Computed values

## LiAgC2N2 (R-3m)
GGA-PBEsol results
extinction coefficient κ (λ = 193 nm): 0.533

## Cs6OSe2 (P-3m1, #164), at 1.5 GPa
HSE results
volume change: -7.678 %

## Zn6SSe2Te3 (Pm, #6)
Stillinger-Weber (force field) results
remark: without LO-TO splitting
maximum zone-center phonon frequency (no LO-TO splitting): 416 cm^-1

## Sn4H6Cl10Ge4 (P-1, #2)
RS-DDH results
calculated VBM–CBM gap: 4.7 eV

## SiBi4Te7 (P-3m1, #164), +0.75% biaxial strain in the (0001) plane
r²SCAN+rVV10 results
out-of-plane strain normal to (0001): -0.792 %

## NbOBr2I (C2, #5)
MACE-MPA-0+D3(BJ) (machine-learned potential) results
mean atomic volume: 28 A^3/atom

## C4H10Se (P1, #1)
r²SCAN+D3(BJ) results
conduction-band effective mass: 1.15 m0

## C7H3ClN2O2 (P-1), +1.6% uniaxial strain along [010]
r²SCAN+D3(BJ) results
calculated VBM–CBM gap: 2.8 eV